Ba2 O5 Tl2 in Ima2, no. 46 was studied in MACE-MPA-0 (machine-learned potential), where its lowest optical phonon at the zone centre (negative if imaginary) equals 54.70 cm⁻¹.
Within GGA-PBEsol, In1 O1 Sr3 in Pm3̄m, no. 221 (ε_biax = +2% in the (001) plane) is found to have a lowest optical phonon at the zone centre (negative if imaginary) of 76.33 cm⁻¹, a resistivity from phonons at 300 K (in the basal plane) of 93.01 μΩ cm, a resistivity from phonons at 300 K (along c) of 80.68 μΩ cm, an electron-phonon coupling constant λ of 0.530 and an electrons' mean free path at 300 K of 3.533 nm.
Within SevenNet-l3i5 (machine-learned potential), karrooite (magnesium dititanate) in Cmcm, no. 63 is found to have a lowest optical phonon at the zone centre (negative if imaginary) of 110.3 cm⁻¹.
Within LDA, mercury peroxide in Pa3̄, no. 205 is found to have a lowest optical phonon at the zone centre (negative if imaginary) of 32.09 cm⁻¹.
Within LDA, hafnium diselenide in P6₃mc, no. 186 is found to have a lowest optical phonon at the zone centre (negative if imaginary) of 16.35 cm⁻¹.
Hf1 N3 Y2 in P3̄m1, no. 164 was studied in r²SCAN, where its lowest optical phonon at the zone centre (negative if imaginary) equals 106.1 cm⁻¹.
ZrMo2O8 in C2/c (-1% uniaxial strain along [100]) was studied in r²SCAN, where its lowest optical phonon at the zone centre (negative if imaginary) equals 66.75 cm⁻¹, its mean electronic relative permittivity equals 4.535 and its long-wavelength refractive index (mean over directions) equals 2.130.
Within rVV10, Mo1 S2 Se6 Ti2 W1 in Pmm2, no. 25 (ε_biax = -2% in the (010) plane) is found to have a lowest optical phonon at the zone centre (negative if imaginary) of 20.21 cm⁻¹.
Al1 Li2 Se4 Tl1 in I4̄, no. 82 (ε_biax = -2% in the (001) plane) was studied in GGA-PBEsol, where its lowest optical phonon at the zone centre (negative if imaginary) equals 51.87 cm⁻¹, its mean electronic relative permittivity equals 6.774 and its long-wavelength refractive index (mean over directions) equals 2.603.
Sc2 Se1 in I4/mmm, no. 139 was studied in GGA-PBEsol, where its lowest optical phonon at the zone centre (negative if imaginary) equals 117.5 cm⁻¹.
Pd3 Sc1 Zn2 in P4/mmm, no. 123 was studied in GGA-PBEsol, where its lowest optical phonon at the zone centre (negative if imaginary) equals 90.73 cm⁻¹.
Cu2 La1 Mg1 in Fm3̄m, no. 225 (ε_biax = +2.4% in the (111) plane) was studied in HSE06, where its lowest optical phonon at the zone centre (negative if imaginary) equals 54.05 cm⁻¹.